## HgZn₄S₂Te₃ (space group R3m, rhombohedral)
r2SCAN+rVV10 results
remark: doubtful: it includes the strain energy of another functional's geometry
heat of formation: -0.5 eV per atom

## Hf2NbC3 (space group P-3m1)
BLYP results
heat of formation: -0.9 eV per atom

## Cu₂GaBTe₃Se (space group P1, triclinic)
r2SCAN results
heat of formation: -0.2 eV per atom

## Sc₃CoAl₃Ge₂ (space group P6̄2m, hexagonal)
SCAN results
remark: doubtful: it includes the strain energy of another functional's geometry
heat of formation: -0.8 eV per atom

## Na₂HfBrI₅ (space group I4mm, tetragonal)
PET-MAD-S 1.6 (machine-learned potential) results
heat of formation: -1.4 eV per atom

## Ga4PAsSb2 (space group Pmm2)
revTPSS results
remark: doubtful: it includes the strain energy of another functional's geometry
heat of formation: -0.2 eV per atom

## PtNiCu2 (space group P4/mmm)
r2SCAN+rVV10 results
heat of formation: -0.1 eV per atom

## Hf₃ZrB₂S₂ (space group P3m1, trigonal)
LAK results
remark: doubtful: it includes the strain energy of another functional's geometry
heat of formation: -1.3 eV per atom

## EuP2O4I (space group P4/mmm)
PBEsol results
heat of formation: -1.5 eV per atom

## SrIr₂B₂ (space group Fddd, orthorhombic)
MACE-MPA-0 (machine-learned potential) results
heat of formation: -0.6 eV per atom

## Nb4ZnSnC2 (space group P-6m2)
N12 results
heat of formation: -0.5 eV per atom

## V₂Nb₂CN (space group P3m1, trigonal)
PET-MAD-S 1.6 (machine-learned potential) results
heat of formation: -0.7 eV per atom